Simulation summary

* Li3Al(BO3)2 (P-1), at 600 K: r²SCAN cubic forces at classical thermal displacements percent of harmonic 20, four phonon percent of heat carrying phonons scattering 21, tunnelling percent of conductivity 33
* In2SrSe2S2 (Cccm), T = 600 K: r²SCAN+rVV10 cubic forces at classical thermal displacements percent of harmonic 27, four phonon percent of heat carrying phonons scattering 16, tunnelling percent of conductivity 13
* VMgO3 (Cmcm), T = 600 K: r²SCAN+U cubic forces at classical thermal displacements percent of harmonic 21, four phonon percent of heat carrying phonons scattering 33, tunnelling percent of conductivity 10
* K2NiF4-type Rb2MgF4 (I4/mmm), at 300 K: r²SCAN cubic forces at classical thermal displacements percent of harmonic 21, four phonon percent of heat carrying phonons scattering 10, tunnelling percent of conductivity 7
* K2MnU3O11 (R-3c), at 600 K: r²SCAN+U cubic forces at classical thermal displacements percent of harmonic 20, four phonon percent of heat carrying phonons scattering 16, tunnelling percent of conductivity 39
* CaSrGe (Pnma), T = 600 K: r²SCAN cubic forces at classical thermal displacements percent of harmonic 25, four phonon percent of heat carrying phonons scattering 18, tunnelling percent of conductivity 19
* MoGdO4Cl (C2/m), T = 300 K: r²SCAN cubic forces at classical thermal displacements percent of harmonic 14, four phonon percent of heat carrying phonons scattering 23, tunnelling percent of conductivity 17
* double perovskite MgBa2TeO6, T = 300 K: r²SCAN cubic forces at classical thermal displacements percent of harmonic 15, four phonon percent of heat carrying phonons scattering 6, tunnelling percent of conductivity 3